{"formula": "Eu4OSb2", "sg": "I4/mmm", "case": "+2.4% (001) biaxial strain", "xc": "HSE", "magnetic moment [μB per atom]": 4.00}
{"formula": "AlMg2NaSe4", "sg": "I-42m", "xc": "MACE-MPA-0+D3(BJ) (machine-learned potential)", "remark": "doubtful: it relaxed to a cell whose proportions differ from the given one's by over 8%", "formation energy per atom [eV/atom]": -1.13}
{"formula": "BaS4Ti", "sg": "C2/c", "case": "+1% (100) biaxial strain", "xc": "GGA-PBEsol", "strain energy per atom [meV per atom]": 1.151, "average in-plane normal stress (+ tensile, − compressive) [GPa]": 0.743}
{"formula": "MgZn3Hg2S2Se4", "sg": "Cm", "xc": "r²SCAN", "ρ [g/cc]": 5.713, "nearest-neighbor distance averaged over all atoms [Å]": 2.451, "a [Å]": 21.37, "b [Å]": 4.058, "cell length c [Å]": 6.715, "cell angle beta (conventional cell) [deg]": 90.07}